compound  system  theory  pre-kick mean Mo-S bond length to the surface [Å]  pre-kick mean Cl-Mo bond length to the surface [Å]  pre-kick Mo-Cl bond length in the group [Å]  net Bader charge on the group before the kick [e]  net Bader charge of the kicked molybdenum atom prior to recoil [e]  avg. Bader charge (bonded Mo neighbors, pre-kick) [e]
Cl-substituted monolayer MoS2 (1.4 Cl per nm² on S sites)  recoil ejection of MoCl from the surface, kick along the outward normal to the group MoCl as a whole with ligands that it shared with its neighbours, which has 5 Mo-S and 2 Cl-Mo bonds to the surface and whose Mo lies 1.77 Å below the highest atom, 1.40 nm² cell at 0 K  DFT-r2SCAN  2.40  2.60  2.51  0.61  1.11  1.10